DFT results

Sr5Ge2Sb2 [Cmce] | r2SCAN+rVV10 | Ge–Ge nearest-neighbor distance 2.45 Å | first-neighbor distance r(Sr–Sb) 3.29 Å
Ca3PuTi4O12 [Pm, monoclinic] | r2SCAN+U | first-neighbor distance r(Ti–O) 1.95 Å | first-neighbor distance r(Ca–O) 2.34 Å | first-neighbor distance r(Pu–O) 2.36 Å
Ba3Ga2 [P63/m] | DFT (r2SCAN) | Ga–Ga nearest-neighbor distance 2.49 Å | first-neighbor distance r(Ba–Ga) 3.55 Å
Pt3As2 [C2/c, monoclinic] | DFT (r2SCAN) | first-neighbor distance r(Pt–As) 2.44 Å
CsBiCdCl6 [P312, trigonal] | r2SCAN+rVV10 | first-neighbor distance r(Cd–Cl) 2.64 Å | first-neighbor distance r(Bi–Cl) 2.72 Å | first-neighbor distance r(Cs–Cl) 3.43 Å
Ta2CrB2 [P4/mbm, tetragonal] | DFT (r2SCAN) | B–B nearest-neighbor distance 1.86 Å | first-neighbor distance r(Ta–B) 2.37 Å | first-neighbor distance r(Cr–B) 2.39 Å
Fr4CrS4 [P4_2/nmc, tetragonal] | r2SCAN+rVV10 | first-neighbor distance r(Cr–S) 2.20 Å | first-neighbor distance r(Fr–S) 3.56 Å
Ga7Sn [Fm-3m, cubic] | DFT (r2SCAN) | Ga–Ga nearest-neighbor distance 3.01 Å | first-neighbor distance r(Ga–Sn) 3.01 Å
ZrNiZn5 [P4/mmm] | DFT (r2SCAN) | first-neighbor distance r(Ni–Zn) 2.43 Å | Zn–Zn nearest-neighbor distance 2.55 Å | first-neighbor distance r(Zr–Zn) 2.81 Å
YMg2MnH8 [P-3m1, trigonal] | DFT (r2SCAN) | first-neighbor distance r(Mn–H) 1.61 Å | first-neighbor distance r(Mg–H) 1.96 Å | first-neighbor distance r(Y–H) 2.33 Å
TlAuBr2Cl2 [C2/c, monoclinic] | r2SCAN+rVV10 | first-neighbor distance r(Au–Cl) 2.30 Å | first-neighbor distance r(Au–Br) 2.46 Å | first-neighbor distance r(Tl–Cl) 3.34 Å
CoC8O4F4·4H2O [P-1, triclinic] | r2SCAN+U+rVV10 | first-neighbor distance r(H–O) 0.97 Å | first-neighbor distance r(C–O) 1.25 Å | first-neighbor distance r(C–F) 1.33 Å | C–C nearest-neighbor distance 1.38 Å | first-neighbor distance r(Co–O) 2.07 Å
Ba2CuZn6Al [R-3m] | DFT (r2SCAN) | first-neighbor distance r(Cu–Zn) 2.38 Å | first-neighbor distance r(Zn–Al) 2.65 Å | first-neighbor distance r(Ba–Zn) 3.42 Å
Na3WO3F3 [R3, rhombohedral] | DFT (r2SCAN) | first-neighbor distance r(W–O) 1.77 Å | first-neighbor distance r(W–F) 2.10 Å | first-neighbor distance r(Na–F) 2.27 Å | first-neighbor distance r(Na–O) 2.33 Å
Li3TbDy2Se6 [C2/m, monoclinic] | DFT (r2SCAN) | first-neighbor distance r(Li–Se) 2.84 Å | first-neighbor distance r(Dy–Se) 2.85 Å | first-neighbor distance r(Tb–Se) 2.86 Å
Sc8Rh2Al [Imm2] | DFT (r2SCAN) | first-neighbor distance r(Sc–Rh) 2.61 Å | first-neighbor distance r(Sc–Al) 2.77 Å
Ba4Ga3Ge [Pmm2, orthorhombic] | DFT (r2SCAN) | Ga–Ga nearest-neighbor distance 2.65 Å | first-neighbor distance r(Ga–Ge) 2.72 Å | first-neighbor distance r(Ba–Ga) 3.45 Å | first-neighbor distance r(Ba–Ge) 3.45 Å
AuZn2 [Cmcm, orthorhombic] | DFT (r2SCAN) | first-neighbor distance r(Au–Zn) 2.68 Å | Zn–Zn nearest-neighbor distance 2.69 Å
Hf10MnSb5 [I422] | DFT (r2SCAN) | Hf–Hf nearest-neighbor distance 2.78 Å | first-neighbor distance r(Mn–Sb) 2.78 Å | first-neighbor distance r(Hf–Mn) 2.87 Å | first-neighbor distance r(Hf–Sb) 2.91 Å
Cs3PmBi2Te6 [C2/m, monoclinic] | r2SCAN+rVV10 | first-neighbor distance r(Bi–Te) 3.16 Å | first-neighbor distance r(Pm–Te) 3.18 Å | first-neighbor distance r(Cs–Te) 3.78 Å
Cs2CeScSe4 [P-3m1, trigonal] | r2SCAN+rVV10 | first-neighbor distance r(Sc–Se) 2.80 Å | first-neighbor distance r(Ce–Se) 2.96 Å | first-neighbor distance r(Cs–Se) 3.55 Å
Sr3Pd8Cu [R3m, rhombohedral] | DFT (r2SCAN) | first-neighbor distance r(Pd–Cu) 2.66 Å | Pd–Pd nearest-neighbor distance 2.69 Å | first-neighbor distance r(Sr–Pd) 3.04 Å
CuMoBr6 [R-3] | r2SCAN+U+rVV10 | first-neighbor distance r(Cu–Br) 2.55 Å | first-neighbor distance r(Mo–Br) 2.58 Å
C24H36N2O4S2 [P-1, triclinic] | r2SCAN+rVV10 | first-neighbor distance r(C–H) 1.08 Å | C–C nearest-neighbor distance 1.39 Å | first-neighbor distance r(O–S) 1.44 Å | first-neighbor distance r(C–N) 1.47 Å